Simulation summary

- antiparallel bilayer of SnS2 on GaS with its upper layer shifted 5/12 of the cell's long diagonal from AbbA AcB stacking, sites lettered from the bottom, anions in capitals, strained to a common lattice, AbbA BaC is at 1/3: r²SCAN+rVV10 (remark: not checked against measurements) E − E(AbbA BaC) 8.13 meV per unit cell, interlayer separation measured between the facing planes of atoms 3.208 angstrom, potential step (top vacuum minus bottom vacuum) -24.5 mV